Calculated properties

CsAg(NO3)F in P-6m2, (10-11) surface
functional: r²SCAN
specific surface energy: 0.25 J/m2

TaMn2Fe6 in I4_1/amd, #141
functional: r2SCAN, by a search for non-collinear orders
total magnetization from a noncollinear calculation: 19.46 μB per formula unit

GdCo in I4_1/amd, #141
functional: r²SCAN
crystallographic density Dx: 8.42 g/cc
ΔE vs. competing phases: 35 meV per atom
atomisation energy per atom: 4.42 eV per atom
Fermi-level density of states: 0.34 per eV per atom

Hf4N3 in R3m
functional: r²SCAN
elongation at peak tensile stress: 12 %
ideal tensile strength along the c axis: 28.6 GPa

CsLiMgH4 in I4/mmm, #139
functional: r²SCAN
calculated Eg: 2.56 eV

Ba6Si in P2_1/m, #11
functional: r²SCAN
mean atomic volume: 54.6 Å³/atom

Li6ZnV3O3H6F23 in P3, #143
functional: HSE
calculated Eg: 4.97 eV

chalcopyrite-type LiPN2
functional: r2SCAN+rVV10
shear modulus G: 107 GPa
Young's modulus of elasticity: 258 GPa

InVO4 in Pnc2, #30
functional: HSE
calculated Eg: 3.69 eV

PbNiO3 in R3c
functional: HSE
mean atomic volume: 11.7 Å³/atom

V2P in Amm2, #38, (140) slab
functional: r²SCAN
specific surface energy: 2.34 J/m2

CuSc2O3(TeO3) in P2_1/c, #14
functional: r2SCAN+rVV10
crystallographic density Dx: 5.09 g/cc
ΔE vs. competing phases: 81 meV per atom
atomisation energy per atom: 5.62 eV per atom

ThMn2Al3 in P6/mmm
functional: r²SCAN
mean atomic volume: 18.2 Å³/atom

SrIrGa in P4/nmm, #129
functional: r²SCAN
formation enthalpy: -0.61 eV per atom

Y2PtSe4 in C2/m, #12
functional: r2SCAN+rVV10
crystallographic density Dx: 6.90 g/cc
ΔE vs. competing phases: 90 meV per atom
atomisation energy per atom: 5.24 eV per atom

V2O3 in P-1, #2
functional: r2SCAN+U
highest magnetic moment on any atom: 1.44 Bohr magnetons
magnetic polarization J: 0.00 T
FM stabilisation energy against the most favourable competing order: -12 meV per magnetic atom
expt.: V2O3 (phase not stated): ordered moment 1.2 μB (for V, antiferromagnetic phase)